Computed values

crystal  space group  case  method  remark  result
Al3AsSb2  P3m1, no. 156  -  PBEsol  -  atomic volume 27.0 Å³ per atom
InGaS2  R3m  +0.5% uniaxial strain along [0001]  HSE06+D3(BJ)  -  calculated min. direct gap 2.016 eV; energy relative to the unstrained structure 0.078 meV per atom; uniaxial normal stress (compression negative) 0.209 GPa
Sc4SbTe4  C2/m, no. 12  under uniaxial strain of -3% in the [001] direction  r2SCAN  -  calculated band gap 0.00 eV
cubic GeTe  Fm-3m  -  HSE06  -  calculated min. direct gap 0.478 eV
Ga5InP5Sb  P3m1, no. 156  -  r2SCAN  -  cell length a 3.973 Å; c 19.74 Å; crystal density 4.554 g/cm3; mean nearest-neighbor separation 2.400 Å; minimum first-shell distance around In 2.493 Å; maximum distance from In to its first-shell neighbors 2.557 Å
LuAlO3  R32  on the lattice of GaAlO3  MS1  -  calculated band gap 5.38 eV
La-Rh-Zn compound La2Rh3Zn  R-3m, no. 166  -  HSE06  doubtful: it includes the strain energy of another functional's geometry  E_form -0.85 eV per atom
ScZrPSe  R3m  -  SCAN+rVV10  -  calculated band gap 0.00 eV